DFT results

hcp yttrium was studied in rev-vdW-DF2, where its density of states within about 0.2 eV of the Fermi energy equals 1.951 states/eV per atom and its mean Fermi velocity ⟨v_F⟩ equals 2.578 10⁵ m/s.
PtPdGeSi(100) surface (Pmn21) (3.6 Å slab) was studied in GGA-PBE, where its density of states within about 0.2 eV of the Fermi energy equals 0.550 states/eV per atom.
The (10-10) surface of Ni-In compound Ni2In3 (P-3m1) (7.5 Å slab) was studied in GGA-PBEsol, where its density of states within about 0.2 eV of the Fermi energy equals 0.491 states/eV per atom.
Within LDA (VWN), the Ru-Ga compound Ru3Ga (P63/mmc) is found to have a density of states within about 0.2 eV of the Fermi energy of 1.421 states/eV per atom.
The (101) surface of Mn-Fe compound MnFe (P4/mmm) (11.9 Å slab) was studied in WC (remark: doubtful), where its density of states within about 0.2 eV of the Fermi energy equals 1.323 states/eV per atom.
The (001) surface of hafnium tantalum carbide HfTa2C3 (I4/mmm) (20.2 Å slab) was studied in vdW-DF-cx, where its density of states within about 0.2 eV of the Fermi energy equals 0.336 states/eV per atom.
CoPtGeSi(100) surface (Pmn21) (8.7 Å slab) was studied in optB86b-vdW, where its density of states within about 0.2 eV of the Fermi energy equals 0.580 states/eV per atom.
iron palladium (P63/mmc) was studied in GGA-PBEsol, where its density of states within about 0.2 eV of the Fermi energy equals 0.877 states/eV per atom, its mean Fermi velocity ⟨v_F⟩ equals 3.528 10⁵ m/s, its spin polarisation in the vicinity of the Fermi level equals -68.14 %, its G_Hill equals 71.45 GPa, its Hill Young's modulus E_H equals 190.8 GPa and its C11 equals 286.6 GPa.